Simulation summary

With r2SCAN on HSE06 geometries, we obtain for V(O)-V(O) in ZnO (charge +1, spin 1/2, about C1 symmetry) (remark: this charge is never the stable one) a summed spin population Σρ(O) of 0.34 electrons and a summed spin population Σρ(Zn) of 0.66 electrons.
Calculations on V(O) in alpha-quartz SiO2 (charge +1, spin 1/2, about C1 symmetry) with PBEsol on HSE06 geometries (remark: this charge is never the stable one) yield a summed spin population Σρ(O) of 0.27 electrons and a summed spin population Σρ(Si) of 0.72 electrons.
With r2SCAN on HSE06 geometries, we obtain for interstitial Zr in monoclinic ZrO2 [P21/c] (charge -1, spin 1/2, about C1 symmetry) a summed spin population Σρ(O) of 0.25 electrons and a summed spin population Σρ(Zr) of 0.75 electrons.